DFT results

PBE+D3(BJ) predicts that hexagonal Bi₂F₂NbSb (P6̄m2) has a ρ of 9.059 g/cm^3, a mean nearest-neighbour (NN) spacing of 2.774 Å, a cell length a of 3.261 Å, a c of 13.35 Å and a ⟨d⟩ from the F site to its 3 NNs of 2.517 Å.
DFT-r2SCAN gives triclinic Al₂GaInN₃Sb (P1) a ρ of 5.349 g/cm^3, a mean nearest-neighbour (NN) spacing of 2.008 Å, a cell length a of 6.414 Å, a unit-cell edge length b of 6.524 Å, a c of 7.074 Å and a ⟨d⟩ from the N site to its 4 NNs of 2.066 Å.
DFT-PBE gives trigonal As₂MnNb (P3̄m1) a ρ of 7.299 g/cm^3, a mean nearest-neighbour (NN) spacing of 2.533 Å, a cell length a of 3.573 Å, a c of 6.124 Å and a ⟨d⟩ from the As site to its 6 NNs of 2.571 Å.
DFT-PBEsol gives γ-Si3N4 (Fd-3m) (+0.5% biaxial strain in the (001) plane) a ρ of 3.993 g/cm^3, a mean nearest-neighbour (NN) spacing of 1.807 Å, a shortest Si–neighbor distance in the first coordination shell of 1.780 Å, a d_max from Si to its first coordination shell of 1.887 Å and an ε_zz (z normal to the (001) plane) of -0.356 %. In the lab, unstrained Si3N4 (γ, Fd-3m) shows a density of 4 g/cm³.
DFT-PBE gives monoclinic In₂O₃ (C2/m) a ρ of 6.692 g/cm^3, a mean nearest-neighbour (NN) spacing of 2.111 Å, a cell length a of 12.34 Å, a unit-cell edge length b of 3.364 Å, a c of 6.916 Å and a conventional-cell β of 106.2 degrees. As measured, In2O3 (phase not stated) has a density of 7.179 g/cm³ (cubic).
PBE+D3(BJ) gives hexagonal MoReS₄ (P6̄m2) a ρ of 6.681 g/cm^3, a mean nearest-neighbour (NN) spacing of 2.399 Å, a cell length a of 3.140 Å, a c of 11.95 Å and a ⟨d⟩ from the S site to its 3 NNs of 2.399 Å.
DFT-PBEsol predicts that rhombohedral CdGeP₂ (R3m) has a ρ of 4.508 g/cm^3, a mean nearest-neighbour (NN) spacing of 2.366 Å, a cell length a of 4.008 Å, a c of 19.62 Å and a ⟨d⟩ from the Ge site to its 4 NNs of 2.429 Å. Experimentally, CdGeP2 (chalcopyrite, I-42d) has a density of 4.48 g/cm³.
DFT-PBEsol gives C15 LuRh2 (Fd-3m) a ρ of 12.62 g/cm^3, a mean nearest-neighbour (NN) spacing of 2.757 Å, a cell length a of 7.373 Å and a ⟨d⟩ from the Lu site to its 16 NNs of 3.091 Å. Experiment gives it a = 7.412 Å (C15 Cu2Mg type).